crystal, case, functional, remark, "ω_max of the defect (harmonic, host fixed) [cm-1]", Bader charge on that F atom [e]
substitutional F on the O site in amorphous Ga-Zn-O (Ga:Zn = 1:2), "Q = -1, ionic F⁻ with two localized electrons nearby, F–Ga and F–Zn bonds of 1.86 and 2.08 Å", r2SCAN, a learned potential made the glass, 470, -0.79